DFT results

r2SCAN+rVV10 predicts that I$_{3}$NbO [No. 5] has an electrons per atom (filled shells, Nb 4d) of 3.2, a band centre from the valence band top (filled shells, Nb 4d) of -3.45 eV, an electrons per atom (filled shells, O 2p) of 4.7, a band centre from the valence band top (filled shells, O 2p) of -4.22 eV, an electrons per atom (filled shells, I 5p) of 5.1 and a band centre from the valence band top (filled shells, I 5p) of -1.96 eV.
DFT-r2SCAN gives Y3Ru2Ge7 [Cmmm] an electrons per atom (filled shells, Y 4d) of 2.1, a band centre from the Fermi level (filled shells, Y 4d) of -2.83 eV, an electrons per atom (filled shells, Ru 4d) of 7.5, a band centre from the Fermi level (filled shells, Ru 4d) of -2.82 eV, an electrons per atom (filled shells, Ge 4s) of 1.4 and a band centre from the Fermi level (filled shells, Ge 4s) of -8.77 eV.
r2SCAN+rVV10 gives triclinic C8H8AgN3O3 [P-1] an electrons per atom (filled shells, N 2p) of 3.1, a band centre from the valence band top (filled shells, N 2p) of -5.54 eV, an electrons per atom (filled shells, H 1s) of 0.6 and a band centre from the valence band top (filled shells, H 1s) of -6.29 eV.
DFT-r2SCAN gives VRuIrZn [F-43m] an electrons per atom (filled shells, V 3d) of 3.8, a band centre from the Fermi level (filled shells, V 3d) of -3.13 eV, an electrons per atom (filled shells, Ru 4d) of 7.5, a band centre from the Fermi level (filled shells, Ru 4d) of -2.96 eV, an electrons per atom (filled shells, Ir 5d) of 8.1 and a band centre from the Fermi level (filled shells, Ir 5d) of -3.75 eV.
DFT-r2SCAN gives MgPd$_{2}$Sc$_{2}$ [No. 127] an electrons per atom (filled shells, Sc 3d) of 1.8, a band centre from the Fermi level (filled shells, Sc 3d) of -2.13 eV, an electrons per atom (filled shells, Pd 4d) of 9.4 and a band centre from the Fermi level (filled shells, Pd 4d) of -3.64 eV.
DFT-r2SCAN gives O$_{12}$Se$_{2}$Ta$_{3}$Tl [No. 164] an electrons per atom (filled shells, Se 4p) of 2.1, a band centre from the valence band top (filled shells, Se 4p) of -4.73 eV, an electrons per atom (filled shells, O 2p) of 4.9 and a band centre from the valence band top (filled shells, O 2p) of -2.48 eV.
r2SCAN+rVV10 gives Cr$_{2}$TaTe$_{6}$ [No. 12] an electrons per atom (filled shells, Cr 3d) of 4.9, a band centre from the Fermi level (filled shells, Cr 3d) of -1.94 eV, an electrons per atom (filled shells, Ta 5d) of 3.9, a band centre from the Fermi level (filled shells, Ta 5d) of -2.87 eV, an electrons per atom (filled shells, Te 5s) of 1.8 and a band centre from the Fermi level (filled shells, Te 5s) of -11.07 eV.
r2SCAN+rVV10 predicts that As$_{2}$SrTh [No. 166] has an electrons per atom (filled shells, Th 6d) of 2.4, an electrons per atom (filled shells, Th 5f) of 0.5, a band centre from the valence band top (filled shells, Th 5f) of -0.90 eV, an electrons per atom (filled shells, As 4s) of 1.6, a band centre from the valence band top (filled shells, As 4s) of -9.41 eV and an electrons per atom (filled shells, As 4p) of 4.2.
DFT-r2SCAN predicts that NbCoNiZn [F-43m] has an electrons per atom (filled shells, Zn 3d) of 9.9 and a band centre from the Fermi level (filled shells, Zn 3d) of -7.27 eV.
DFT-r2SCAN predicts that Ca$_{14}$Si$_{19}$ [No. 167] has an electrons per atom (filled shells, Si 3p) of 3.5 and a band centre from the Fermi level (filled shells, Si 3p) of -3.06 eV.
r2SCAN+rVV10 gives C14H9CuNO5 [P21] an electrons per atom (filled shells, C 2p) of 2.6, a band centre from the valence band top (filled shells, C 2p) of -5.32 eV, an electrons per atom (filled shells, O 2p) of 4.7 and a band centre from the valence band top (filled shells, O 2p) of -3.74 eV.
DFT-r2SCAN gives GaLaSi [No. 51] an electrons per atom (filled shells, Ga 4p) of 2.2, a band centre from the Fermi level (filled shells, Ga 4p) of -2.92 eV, an electrons per atom (filled shells, Si 3p) of 2.8 and a band centre from the Fermi level (filled shells, Si 3p) of -3.56 eV.